{"formula": "rutile HfO2", "sg": "P42/mnm", "case": "ε_biax = -2% in the (001) plane", "xc": "DFT (LDA)", "computed energy gap [eV]": 3.99, "measured": "unstrained HfO2 (phase not stated): band gap = 5.68 eV (approximate value)"}
{"formula": "lithium mercury iodide LiHgI3", "sg": "C2/m", "xc": "DFT (r2SCAN)", "volume [Å^3/atom]": 36.4}
{"formula": "lithium hafnium zirconium selenide Li3Hf2ZrSe6", "sg": "P-31m", "xc": "DFT-PBEsol", "ΔE_f [eV atom⁻¹]": -1.36}
{"formula": "iridium telluride Ir2Te", "sg": "P63/mmc", "xc": "hybrid DFT (HSE06)", "computed energy gap [eV]": 0.00}
{"formula": "tantalum iridium silicide TaIrSi2", "sg": "Pmc21", "xc": "hybrid DFT (HSE06)", "computed energy gap [eV]": 0.00}
{"formula": "AgScBaS2Se", "sg": "Cmcm", "xc": "r2SCAN+D3(BJ)", "relative permittivity ε_r (electronic contribution, averaged over directions)": 6.822, "polarization-averaged long-wavelength refractive index": 2.612}
{"formula": "AcSCl", "sg": "F-43m", "case": "+1% (111) biaxial strain, out-of-plane dimension fixed", "xc": "DFT (r2SCAN)", "minimum optical phonon frequency ω_min at the Γ point (imaginary modes negative) [1/cm]": 143.2, "relative permittivity ε_r (electronic contribution, averaged over directions)": 4.286, "polarization-averaged long-wavelength refractive index": 2.070, "optical birefringence (extraordinary minus ordinary)": 0.001}
{"formula": "ordered AuTe0.5Se0.25S0.25", "sg": "Cm", "xc": "DFT-PBEsol", "bulk modulus [GPa]": 49}
{"formula": "Au2Al", "sg": "Fm-3m", "xc": "HSE12s", "electronic density of states near the Fermi level (within about 0.2 eV) [states/eV per atom]": 0.293, "mean carrier speed at the Fermi energy [10⁵ m/s]": 14.78}
{"formula": "AgAuIn4 intermetallic", "sg": "P4/mmm", "xc": "PET-OMat-S (machine-learned potential)", "elastic stiffness c44 [GPa]": 20.04, "ν (Hill average)": 0.332, "aggregate compressional wave velocity V_P [km/s]": 2.873, "transverse wave speed c_T in a polycrystalline solid [km/s]": 1.440, "θ_D from the mean sound velocity [K]": 164.0}
{"formula": "Ni4MgSb", "sg": "C2/m", "xc": "MACE-MPA-0 (machine-learned potential)", "remark": "doubtful", "volume [Å^3/atom]": 13.3}
{"formula": "Ca2ThTe3S", "sg": "Amm2", "xc": "DFT-PBEsol", "G_VRH [GPa]": 19.51, "modulus of elasticity (Hill average) [GPa]": 48.28, "maximum zone-centre vibrational frequency of the computational cell [1/cm]": 227.0, "excess enthalpy over a mechanical mixture of Cmmm Ca2ThTe4 and Cmmm Ca2ThS4 [meV/atom]": -0.832, "ν (Hill average)": 0.237, "aggregate compressional wave velocity V_P [km/s]": 3.306}
{"formula": "ScSr2PO6", "sg": "Fm-3m", "xc": "hybrid DFT (HSE06)", "computed minimum vertical band gap [eV]": 5.639}
{"formula": "BiAg2AsO6", "sg": "C2", "xc": "PET-OMat-S (machine-learned potential)", "volume [Å^3/atom]": 14.4}
{"formula": "Cu2AuIn intermetallic", "sg": "P4/mmm", "xc": "DFT (LDA)", "electronic density of states near the Fermi level (within about 0.2 eV) [states/eV per atom]": 0.272, "mean carrier speed at the Fermi energy [10⁵ m/s]": 11.36}
{"formula": "silver fluoride AgF2", "sg": "P21/c", "case": "+1% (001) biaxial strain, out-of-plane dimension fixed", "xc": "PET-OMat-S (machine-learned potential)", "remark": "without LO-TO splitting", "highest phonon wavenumber at q = 0 (without LO–TO splitting) [1/cm]": 433}